Task: estimate the one-shot HSE06 on r²SCAN+rVV10 orbitals and geometries result for an isolated slab with 5 metal-atom layers built from bulk P21/c ZrO2 in the (111) orientation (each surface carrying 4 added HF per 49 Å²) (remark: not checked against measurements; sensitive to the arrangement of H).
Answer: change in ionisation energy from the bare film (from the bulk band edge, mean of both faces) 0.66 eV

Q: What does one-shot HSE06 on r²SCAN+rVV10 orbitals and geometries give for a free-standing (111) film of 5 cation layers cut from polar orthorhombic (Pca21) HfO2 (polar axis c, with 5 H2O taken up on each face per 45 Å² cell) (remark: not checked against measurements; some molecules are loosely bound and turn easily; sensitive to the arrangement of H)?
A: The change in ionisation energy from the bare film (from the bulk band edge, mean of both faces) is -0.67 eV.

Q: What does one-shot HSE06 on r²SCAN+rVV10 orbitals and geometries give for a vacuum-separated Hf0.5Zr0.5O2 (100) slab containing 6 cation planes and constructed from the antipolar orthorhombic structure (space group Pbca) (indices defined for lattice constants 10.0, 5.2, 5.1 Å, hafnium and zirconium occupying alternate planes, double-sided adsorption with 4 H2O per side in a 27 Å² cell) (remark: not checked against measurements; some molecules are loosely bound and turn easily; sensitive to the arrangement of H)?
A: The change in ionisation energy from the bare film (from the bulk band edge, mean of both faces) is 0.10 eV.